{"compound": "a free-standing (100) film of 8 cation layers cut from tetragonal (P42/nmc) Hf0.5Zr0.5O2", "system": "indexed on a 3.6 × 3.6 × 5.2 Å cell, Hf and Zr in alternate planes, at +1.5% biaxial strain, bare", "method": "HSE06 on r2SCAN+rVV10 geometries", "remark": "not checked against measurements", "energy of the equally strained crystal that it was cut from relative to the bulk monoclinic (P21/c) phase without strain [meV per cation]": 136.4}
{"compound": "a free-standing (101) film of 5 cation layers cut from tetragonal (P42/nmc) ZrO2", "system": "indexed on a 3.6 × 3.6 × 5.2 Å cell, at +1.5% biaxial strain, bare", "method": "r2SCAN+rVV10", "remark": "not checked against measurements", "energy of the equally strained crystal that it was cut from relative to the bulk monoclinic (P21/c) phase without strain [meV per cation]": 71.5}
{"compound": "a free-standing (101) film of 5 cation layers cut from tetragonal (P42/nmc) HfO2", "system": "indexed on a 3.6 × 3.6 × 5.2 Å cell, at +3% biaxial strain, bare, held to its symmetry", "method": "PBEsol on r2SCAN+rVV10 geometries", "remark": "not checked against measurements", "energy of the equally strained crystal that it was cut from relative to the bulk monoclinic (P21/c) phase without strain [meV per cation]": 173.2}